First-principles data

Q³ α-cristobalite SiO₂(101) surface (4.9 SiOH nm⁻²), gain peak (mostly the symmetric C-H stretch of CH3 bonded to Ga) in the infrared difference spectrum (after less before, reacting groups only, field normal to the surface, 20 cm-1 line width) of the step O-SiMe3* + GaMe3 → O-GaMe2* + SiMe4 (earlier: SiMe3(NMe2) binds at O-H and loses NMe2 as HNMe2), supercell cross-section 1.6 nm² by r²SCAN+rVV10 (remark: such values missed their lab check in r2SCAN+rVV10; the product may have lower forms) => harmonic frequency ω 3027 cm-1